According to r2SCAN+rVV10//rev-vdW-DF2, CH3CH(CH3)CH3 adsorbed on the Al/Ni-terminated NiAl(110) surface (remark: the same calculation in rev-vdW-DF2 missed its lab check) has a chemisorption or physisorption energy (negative if bound) of -0.39 eV and a ΔE_form (ref. CH4(g) and H2(g)) of 1.76 eV.
According to r2SCAN ΔSCF on r2SCAN+rVV10 geometries, a surface Mo atom (bonded to 10 Mo, and to Cl of the adsorbate; level with the adsorbate-free surface's top heavy atom; one of 7 alike) beside the adsorbed product of the step WCl5 → WCl4* + Cl* on bare Mo(110) (coverage 0.89 per nm²) (remark: its lab check passed, but had no case like this; the product may have lower forms) has a Mo 3d5/2 core-level binding energy (CLBE, Fermi-level reference, aligned to one measured peak) of 227.71 eV, a molybdenum 3d5/2 core-electron binding energy shift (ΔCEBE) from the same level in the substrate of -0.19 eV, an initial-state part of BE(Mo 3d5/2) − BE(substrate Mo 3d5/2) of -0.05 eV and a screening component of the substrate-referenced molybdenum 3d5/2 binding-energy shift of -0.14 eV.
According to r2SCAN meta-GGA, a Si dangling bond (backed by three O) with added F near the interface of SiO2 on Si(001) (model 4) (3.8 angstroms inside the SiO2 (amorphous) from interface 1) (remark: one site in one model; the site was built around H, so may be tight; a lower structure may be missing; not checked against measurements) has a binding energy of F relative to a free F atom (positive if bound), charge state 0 before and after binding of 7.06 eV, an E_bind (isolated F atom reference, EF = E_VBM(Si), > 0 if bound) of 6.21 eV, a F detachment energy to a free atom (electron chemical potential at Si midgap, positive if bound) of 6.59 eV and a F detachment energy to a free atom (electron chemical potential at the Si conduction band bottom, positive if bound) of 6.97 eV.
According to scalar-relativistic r2SCAN, the He–Be pair (neutral atoms, isolated) (sign convention: + for a positive Be end, state: lowest found) has a dipole moment at a separation of 0.6 Å of -1.55 D, a dipole moment at a separation of 0.7 Å of -1.78 D, a dipole moment at a separation of 0.8 Å of -1.95 D, a dipole moment at a separation of 0.9 Å of -2.05 D, a dipole moment at a separation of 1 Å of -4.42 D and a dipole moment at a separation of 1.1 Å of -4.40 D.